DFT results

compound; functional; remark; reaction energy for separately adsorbed reactants and products [eV]
CH₄* dissociation to CH₃* + H* at the (101̄1) surface of ruthenium; optB88-vdW//rev-vdW-DF2; not checked against measurements; -0.49
the reaction MoO2(C2H5)Br* → MoO2(C2H4)Br* + H* on Mo(110); RPBE//rev-vdW-DF2; this method puts whole depositions too far uphill; -0.31